compound & case & functional & remark & activation barrier with respect to the separately adsorbed reactants [eV] \\
\hline
elementary step CHCCHCHO* + O* → CHCCHCO* + OH* on Rh(100) & - & optB88-vdW//rev-vdW-DF2 & the same calculation in rev-vdW-DF2 missed its lab check & 1.45 \\
Ni(CH2CHCH2)* + H* -> Ni* + CH3CHCH2* on nickel(111) & - & optB88-vdW//rev-vdW-DF2 & the same calculation in rev-vdW-DF2 missed its lab check; the saddle is only one stage's, and another may be higher; DFT didn't follow the whole path & 0.89 \\
the reaction CH2CHCH* + O* → CHCHCH* + OH* on Ir(100) & - & optB88-vdW//rev-vdW-DF2 & the same calculation in rev-vdW-DF2 missed its lab check & 1.04 \\
Langmuir–Hinshelwood step TiI4* + Al* → TiI3* + AlI* on Al-precovered (17.1 Al per nm²), Al-terminated Al3Ti(110) & 1.4 nm² cell & r²SCAN+rVV10//rev-vdW-DF2 & the same calculation in rev-vdW-DF2 missed its lab check on clean surfaces' barriers; an adsorbed state may be short-lived; it may split as it lands; the surface itself rearranges; the layer rearranges into a higher form than its reference, and a lower one may exist; only an estimate, as no saddle converged & 0.13 \\
reaction Mo(CH2CHCH2)Cp(CO)2* + O* → Mo(cyclo[CCHCHCHCH])(CH2CHCH2)(CO)2* + OH* on Mo(110) precovered with 9.1 O per nm² & 1.75 nm² cell & r²SCAN+rVV10//rev-vdW-DF2 & the same calculation in rev-vdW-DF2 missed its lab check on clean surfaces' barriers & 1.88 \\
reaction MoH2Cp2* + H* → MoHCp2* + H2* on Mo/Si-terminated tetragonal MoSi2(110) & - & optB88-vdW//rev-vdW-DF2 & the same calculation in rev-vdW-DF2 missed its lab check & 0.41 \\
the reaction NH2* + O* → NH* + OH* on Si-terminated HfSi(210) (axes b < c < a) & - & r²SCAN+rVV10//rev-vdW-DF2 & the same calculation in rev-vdW-DF2 missed its lab check & 1.34 \\
the reaction W(CH3)Br4* + H* → WBr4* + CH4* on W(110) & - & r²SCAN+rVV10//rev-vdW-DF2 & the same calculation in rev-vdW-DF2 missed its lab check; the barrier may be far too high, as the path may not begin at the reactant's lowest pose; the path's real top is probably higher; only an estimate, as no saddle converged & 0.79 \\
reaction Cu(iPr-amd)* + H* → Cu* + HiPr-amd* on Al-terminated θ-CuAl2(001) precovered with 16.4 H per nm² & 1.83 nm² cell, HiPr-amd: N,N'-diisopropylacetamidine, iPr-amd: N,N'-diisopropylacetamidinate & optB88-vdW//rev-vdW-DF2 & the same calculation in rev-vdW-DF2 missed its lab check on clean surfaces' barriers; the surface itself rearranges; the layer rearranges into a higher form than its reference, and a lower one may exist; the barrier may be too high, as the path starts above the reactants' lowest state; may include a further rebuilding of the surface; the barrier may be too low, as DFT didn't follow the whole path & 2.54 \\
cyclo[CCH(O)CHCHCH]* + O* → cyclo[C(O)CCHCHCH]* + OH* on Cu(111) & - & RPBE//rev-vdW-DF2 & - & 0.58 \\
reaction Sc(MeCp)* + H* → Sc* + MeCpH* on Sc/Si-terminated ScSi(010) (axes c < a < b) & MeCpH: 1-methylcyclopentadiene & optB88-vdW//rev-vdW-DF2 & the same calculation in rev-vdW-DF2 missed its lab check; the saddle is only one stage's, and another may be higher; a lower path, on which other bonds change too, may exist; DFT didn't follow the whole path & 2.48 \\
reaction Ru(acac)3* + O* → Ru(CH3C(O)CHC(CH2)O)(acac)2* + OH* on Ru(10-15) precovered with 5.9 O per nm² & 1.69 nm² cell, acac: acetylacetonate & RPBE//rev-vdW-DF2 & the layer rearranges into a higher form than its reference, and a lower one may exist; the search may have missed a lower arrangement of the layer & 1.17 \\
the reaction TiCp2* + H* → Ti(Cp)* + CpH* on Si/Ti-terminated C54-TiSi2(131) (axes a < b < c) & - & optB88-vdW//rev-vdW-DF2 & the same calculation in rev-vdW-DF2 missed its lab check; an adsorbate's ring lies on the surface, and has nearly left its metal; only an estimate, as no saddle converged & 1.94 \\
Ru(CH3CH(CH2)CH3)Cl3* + H* → RuCl3* + CH3CH(CH3)CH3* on the Al/Ru-terminated RuAl(110) surface & - & optB88-vdW//rev-vdW-DF2 & the same calculation in rev-vdW-DF2 missed its lab check & 0.88 \\
elementary step Al(CH3)2ClI(ads) + Cu(ads) → Al(CH3)ClI(ads) + Cu(CH3)(ads) on η2-CuAl(001) (Al/Cu termination, axes b < c < a) & - & rev-vdW-DF2 & this method missed its lab check & 1.14 \\
the reaction TaNI3* + H* → TaNI2* + HI* on N-terminated ε-TaN(10-11) & - & RPBE//rev-vdW-DF2 & the barrier may be too low, as DFT didn't follow the whole path; the saddle is mainly another motion than the bond's breaking & 2.54 \\